First-principles data

Crystal	Space group	System	Functional	Result
Li6Sr3Ta2O11 (lithium strontium tantalum oxide)	Pmma	-	DFT (r2SCAN)	square root of the per-axis mean-square displacement (MSD) of Li at 298 K 0.113 Å; square root of the per-axis mean-square displacement (MSD) of Sr at 298 K 0.076 Å; square root of the per-axis mean-square displacement (MSD) of Ta at 298 K 0.061 Å; square root of the per-axis mean-square displacement (MSD) of O at 298 K 0.085 Å
polar orthorhombic zirconium oxide	-	-	DFT (r2SCAN)	temperature derivative of thermal pressure in the a direction at room temperature 4.7 MPa/K; thermal pressure coefficient along the b axis at room temperature 4.5 MPa/K; thermal pressure coefficient along the c axis at room temperature 4.3 MPa/K
CeSiO4	I41/amd	at 300 K	DFT (r2SCAN)	100 × F_cubic/F_harmonic at classical thermal displacements 14; four-phonon percentage of the total scattering rate of heat-carrying phonons 5; Wigner coherence term as a percentage of total κ_L 3
6H-ZnSe	P63mc	-	r2SCAN with spin–orbit coupling	intrinsic Seebeck coefficient at 900 K -752 uV/K